ωB97M-V//r2SCAN+rVV10 predicts that the reaction Ga(hfac)2* + F* + Hhfac(g) → Ga(hfac)3* + HF(g) at a top Ga atom (originally bonded to 6 F) on hexacoordinate site on the (01-12) face of GaF3 (surface area of 2.01 nm² per cell) (remark: not checked against measurements; a state may be metastable) has a reaction energy of ligand uptake of 1.21 eV.
r2SCAN+rVV10 gives the reaction Zr* + F* + HCl(g) → ZrCl* + HF(g) at a top Zr atom (originally bonded to 6 F; already out on the surface, 6.4 Å from its lattice site) on surface-fluorinated monoclinic ZrO2(-111) (F coverage: 18.0 atoms/nm²) (on a reconstructed surface, cell area 1.33 nm²) (remark: not checked against measurements; the surface has many rebuilt forms, and lower ones may exist; the surface is metastable, as it has a lower form) a reaction energy of ligand uptake of 0.23 eV.